Computed values

Crystal, Symmetry, System, Functional, Remark, Result
Al3 V1, I4/mmm, "V-rich by 0.2 at.%, D0_22 phase", r2SCAN + dilute-defect thermodynamics, this method missed its lab check on diffusion in compounds; uses lower magnetic states in which it wasn't relaxed, "apparent c-axis diffusion activation energy at 300 °C, Al antisite–vacancy complex mechanism, formation plus migration 10.40 eV; apparent c-axis diffusion activation energy at 300 °C, V antisite–vacancy complex mechanism, formation plus migration 2.74 eV"
Al1 Hf1, Cmcm, 0.2 atomic percent excess hafnium, PBEsol + dilute-defect thermodynamics, the same calculation in r2SCAN missed its lab check on diffusion in compounds; a lower path may exist, "apparent a-axis diffusion activation energy at 300 °C, Al antisite–vacancy complex mechanism, formation plus migration 7.31 eV; effective diffusion activation energy parallel to a at 300 °C, divacancy mechanism, including formation and migration terms 5.26 eV"
Al1 Cu3, Pmmn, "Al-rich by 0.2 at.%, lattice parameter a smaller than b", PBEsol + dilute-defect thermodynamics, the same calculation in r2SCAN missed its lab check on diffusion in compounds; a lower path may exist, "apparent c-axis diffusion activation energy at 300 °C, Al antisite–vacancy complex mechanism, formation plus migration 1.83 eV; apparent c-axis diffusion activation energy at 300 °C, Cu antisite–vacancy complex mechanism, formation plus migration 3.49 eV; Q_2V,eff (∥ c, 300 °C), E_f,2V + E_m,2V 3.73 eV"
Al3 Pd2, P-3m1, 0.2 atomic percent excess palladium, RPBE + dilute-defect thermodynamics, the same calculation in r2SCAN missed its lab check on diffusion in compounds; a lower path may exist, "effective activation energy for diffusion in the basal plane via the Al antisite-vacancy pair at 300 °C (formation + migration) 4.21 eV; effective activation energy for diffusion in the basal plane via the Pd antisite-vacancy pair at 300 °C (formation + migration) 3.47 eV; in-plane (⟂ c) effective diffusion activation energy at 300 °C, divacancy mechanism, including formation and migration terms 3.61 eV"
Al5Mo, R-3c, 0.2 at.% excess Mo, r2SCAN + dilute-defect thermodynamics, this method missed its lab check on diffusion in compounds; uses lower magnetic states in which it wasn't relaxed, "apparent c-axis diffusion activation energy at 300 °C, Al antisite–vacancy complex mechanism, formation plus migration 10.93 eV"
Al1 Re2, I4/mmm, 0.2 atomic percent excess aluminum, r2SCAN + dilute-defect thermodynamics, this method missed its lab check on diffusion in compounds; a lower path may exist, "apparent c-axis diffusion activation energy at 300 °C, Al antisite–vacancy complex mechanism, formation plus migration 5.65 eV; Q_2V,eff (∥ c, 300 °C), E_f,2V + E_m,2V 10.46 eV; c-axis effective activation energy for diffusion mediated by Al interstitials at 300 °C, E_f + E_m 7.87 eV; c-axis effective activation energy for diffusion mediated by Re interstitials at 300 °C, E_f + E_m 9.59 eV"
Al3 Ni5, Cmmm, "Ni-rich by 0.2 at.%, lattice parameter a smaller than b", RPBE + dilute-defect thermodynamics, the same calculation in r2SCAN missed its lab check on diffusion in compounds; a lower path may exist, "effective activation energy for diffusion along b via the Al antisite-vacancy pair at 300 °C (formation + migration) 3.85 eV; Q_eff for b-axis diffusion via divacancies at 300 °C, E_f + E_m 3.33 eV; effective activation energy for diffusion via Al interstitials along the b axis at 300 °C (formation + migration) 5.20 eV"
Al3 Zr1, I4/mmm, "off-stoichiometric, +0.2 at.% Al, Strukturbericht D0_23", PBEsol + dilute-defect thermodynamics, the same calculation in r2SCAN missed its lab check on diffusion in compounds; a lower path may exist, "effective activation energy for diffusion in the basal plane via the Al antisite-vacancy pair at 300 °C (formation + migration) 3.40 eV; in-plane (⟂ c) effective diffusion activation energy at 300 °C, divacancy mechanism, including formation and migration terms 4.28 eV"
Al2 Ti1, Cmmm, "Ti-rich by 0.2 at.%, lattice parameter a smaller than b", r2SCAN + dilute-defect thermodynamics, this method missed its lab check on diffusion in compounds; uses lower magnetic states in which it wasn't relaxed, "apparent c-axis diffusion activation energy at 300 °C, Al antisite–vacancy complex mechanism, formation plus migration 7.48 eV; apparent c-axis diffusion activation energy at 300 °C, Ti antisite–vacancy complex mechanism, formation plus migration 2.65 eV"
Al3 Ni2, P-3m1, 0.2 atomic percent excess aluminum, r2SCAN + dilute-defect thermodynamics, this method missed its lab check on diffusion in compounds; a lower path may exist, "apparent c-axis diffusion activation energy at 300 °C, Al antisite–vacancy complex mechanism, formation plus migration 3.02 eV; apparent c-axis diffusion activation energy at 300 °C, Ni antisite–vacancy complex mechanism, formation plus migration 7.59 eV; Q_2V,eff (∥ c, 300 °C), E_f,2V + E_m,2V 4.68 eV; c-axis effective activation energy for diffusion mediated by Ni interstitials at 300 °C, E_f + E_m 6.11 eV"